Computed values

Formula; System; Theory; Remark; Transition-state energy relative to the isolated neutral dangling bond and gas-phase H2O [eV]; E_FS relative to neutral DB + H2O(g) [eV]
germanium dangling bond back-bonded to three germanium atoms near the interface of GeO2 with Ge(001); 0.9 Å into the Ge from interface 1, total charge 0, reaction: Ge• + H2O → Ge-OH + H; DFT (r2SCAN); "one path at one site in one model; the bonds that change differ from those named; the released atom ends up bonded, not free; may include a change elsewhere in the stack; not checked against measurements"; 1.43; 1.04